Calculated properties

The reaction Si2H6(g) → SiH3* + SiH3* (dissociative adsorption; the two halves go to facing atoms of two dimer rows) at whichever two nearby dimer atoms give the lowest path (bare Si and bare Si) on clean strained-Si (001) surface (2×1, −3.0% in-plane strain) (2.22 nm² surface cell) was studied in transition-state theory on rev-vdW-DF2//r2SCAN+rVV10 (remark: r2SCAN+rVV10 missed its lab check on barriers; a state with two lone dangling bonds may have a lower, spin-polarized form), where its log10 of the reaction rate per free site in s⁻¹ from the gas at 1 Torr and 400 °C equals 1.7, its log10 of the reaction rate per free site in s⁻¹ from the gas at 1 Torr and 600 °C equals 1.8, its log10 of the reaction rate per free site in s⁻¹ from the gas at 1 Torr and 800 °C equals 1.9, its log10 of the reaction rate per free site in s⁻¹ from the gas at 1 Torr and 1000 °C equals 2.0, its log10 of the rate constant in s⁻¹ from the adsorbed state at 400 °C equals 8.2 and its log10 of the rate constant in s⁻¹ from the adsorbed state at 600 °C equals 9.1. Within PBEsol ΔSCF on r2SCAN geometries, P on Al's site in wurtzite AlN (space group P63mc) (charge 0, atom: N with 1 P at 1.78 Å and 3 Al at 1.91 to 1.97 Å, 1.8 Å from the defect) (remark: such values missed their lab check) is found to have a N 1s core-level shift (CLS) referenced to the ideal bulk crystal of 0.88 eV. Chromium incorporated on the silicon sublattice in 4H-SiC (at the k site of Si, total magnetic moment 2 μ_B for q = 0 and 3 μ_B for q = -1) was studied in DD-r2SCAN (remark: from an extrapolated curve; such barriers missed their lab check, and real ones can be far lower), where its classical electron trapping barrier from configuration-coordinate potential energy curves, defect charge 0 before capture equals 0.23 eV. Ruthenium incorporated on the gallium sublattice in ZB GaAs was studied in DD-RSH-CAM (remark: spin-orbit coupling matters here, and is left out; less sure for a partly filled d or f shell), where its (+1/0) charge transition level above the VBM equals 0.59 eV and its (+1/0) charge transition level below the CBM equals 0.98 eV. Within r²SCAN, one excess Mg atom in organosilicate low-k dielectric (SiCOH) with 1/4 of bridges as CH2 (charge state +1, averaged over the lowest-energy site in each cell) (remark: this method missed its lab check; the glass is a bond-switching model) is found to have a nearest-neighbor distance of Mg of 2.10 angstrom. Within PBEsol, the Σ75 (7-51)[11-2] symmetric tilt grain boundary in bcc W (remark: not checked against measurements) is found to have a W_sep of 5.14 J m-2. Within ωB97M-V//ωB97X-D3(BJ), the post-reactive complex for AlH(CH3)2 + Si2H6 → AlH2(CH3) + CH3SiH2SiH3 (ligand exchange, gas phase) (multiplicity = 1) (remark: not checked against measurements) is found to have a ΔH_298 with respect to the isolated reactants of -23.2 kJ mol⁻¹. Within rev-vdW-DF2//r2SCAN+rVV10, the reaction O-H* + Hf(NMe2)4 → O-Hf(NMe2)3* + HNMe2 (Hf(NMe2)4 = tetrakis(dimethylamido)hafnium) at a full inhibitor layer of bis(dimethylamino)dimethylsilane (bound by SiMe2(NMe2)2 + H* → SiC4H12N* + C2H7N; 3.1 per nm²), less one molecule per cell, on a-Ta2O5 (4.7 OH/nm²) (1.27 nm² supercell) (remark: not checked against measurements; from a constrained structure, not a true saddle; one patch of a glass that a learned potential made; the slab has a lower form) is found to have a TS energy relative to separated reactants of -0.37 eV and an E_TS − E_IS, with the adsorbed state as initial state (IS) of 0.27 eV. a single W adatom on freestanding graphene with a divacancy passivated by 4 H atoms, one per edge atom (saddle-point geometry for through-sheet diffusion) was studied in r2SCAN+rVV10, where its distortion energy of the sheet equals 1.54 eV. Within PBE0-D3(BJ) on r2SCAN+rVV10 geometries, one HCl molecule in amorphous SiO2 of low density (at one cell's bottleneck, in a ring of 8 Si and 8 O atoms, centred 2.35 Å from the nearest atom of the undisturbed glass, closest contact H to O 1.83 Å) (remark: not checked against measurements; the glass is a bond-switching model; the top is approximate, as no saddle converged) is found to have a permeation activation energy E_P (maximum along the most favorable pathway through the glass, measured from the free gas) of 0.69 eV and a diffusion barrier (highest point on the lowest-barrier path through the glass, relative to the lowest-energy site) of 1.10 eV. The initial uptake of bis(ethylbenzene)molybdenum after the inhibitor butanal (100 Pa; a full layer wherever it stays) on pair of bare Mo(110) and, as its reference, amorphous SiO2 with 4.1 OH/nm² (precursor partial pressure 10 Pa) was studied in transition-state theory on optB88-vdW//r2SCAN+rVV10 (no better than guessing on published processes) (remark: r2SCAN+rVV10 missed its lab check on sticking probabilities; first steps on ideal surfaces, not a film's selectivity; one patch of a glass that a learned potential made; the limits are for a further step that takes 1 s or no time; the slab has a lower form; this approach missed its lab check on selectivity; uptake on Mo(110) may be too high; uptake on SiO2 is rough), where its lower limit of log10 of the uptake-rate ratio Mo(110)/SiO2 at 150 °C equals -30.9, its lower limit of log10 of the uptake-rate ratio Mo(110)/SiO2 at 250 °C equals -24.2, its lower limit of log10 of the uptake-rate ratio Mo(110)/SiO2 at 350 °C equals -20.3, its log10(uptake rate on Mo(110) / uptake rate on SiO2) at 150 °C, upper limit equals -27.7, its log10(uptake rate on Mo(110) / uptake rate on SiO2) at 250 °C, upper limit equals -19.9 and its log10(uptake rate on Mo(110) / uptake rate on SiO2) at 350 °C, upper limit equals -14.5. an O vacancy near the interface of SiO2 on the polar faces of GaN (6.1 Å into the amorphous SiO2 from interface 1, the Ga face, (0001), of GaN against SiO2, total charge 0, reaction: Si-Si + H2O → Si-OH + H-Si) was studied in r2SCAN+rVV10 + transition-state theory with a kT/h prefactor (remark: one path at one site in one model; may include a change elsewhere in the stack; not checked against measurements), where its log10 of the zero-point-energy-corrected forward reaction frequency in Hz (s⁻¹) at 125 °C equals 1.0, its log10 of the zero-point-energy-corrected forward reaction frequency in Hz (s⁻¹) at 400 °C equals 6.1, its common logarithm of the zero-point-corrected back-reaction rate in s⁻¹ at 125 °C equals -32.0 and its common logarithm of the zero-point-corrected back-reaction rate in s⁻¹ at 400 °C equals -13.4. The mean spectrum of 8 random O atoms in InGaZnO4 in the amorphous phase (pristine, quenched model 3, 1 eV broadening, energies calibrated against the measured ZnO peak) was studied in LAK with a full core hole on r2SCAN geometries (remark: not checked against measurements; a learned potential made the glass), where its O K-edge σ_abs at peak 1 of 2 equals 0.97 Mb and its O K-edge XANES peak height (absolute cross section, 2nd of 2 peaks) equals 0.75 Mb. Within r2SCAN+rVV10, a 3-atom Au cluster on bare GaN(10-10) (lowest flat-lying form) (remark: the flat form isn't level) is found to have a minimum Au–Au distance within the cluster of 2.58 angstrom, a shortest adsorbate–N(surface) distance of 2.10 angstrom, an overall charge state of the cluster from Bader charge analysis of -0.32 e, a net spin magnetisation of the cluster by Hirshfeld partitioning of 0.5 μ_B and an E_adh (vs. isolated cluster at its as-adsorbed geometry, positive if bound) of 5.20 eV. Within rev-vdW-DF2, AlHCl2/Ir(111) (remark: this method missed its lab check; a bond is so stretched that an adsorbate may be little more than its pieces) is found to have an E_ad (negative = bound) of -3.09 eV and a formation energy referenced to solid Al and gas-phase HCl and H2 of -4.75 eV. Within r²SCAN, an O atom (bonded to 4 In; 2.87 Å from the defect) at an O vacancy (charge +2; the missing O was bonded to 2 In and 1 Ga; nearest metals Ga at 1.8 Å, In at 2.5 Å, In at 2.6 Å, In at 2.9 Å and In at 3.4 Å) in amorphous In-Ga oxide (In:Ga = 2:1) (remark: not checked against measurements; a learned potential made the glass; includes a lasting rearrangement of the glass; without the cell's charged background, about 0.2 eV higher per unit of positive charge; with the core hole its sign may differ) is found to have an O 1s binding energy shift without final-state effects, relative to the O average in the defect-free film of -0.09 eV and a defect-induced initial-state shift in the O 1s binding energy of the same atom of 0.19 eV.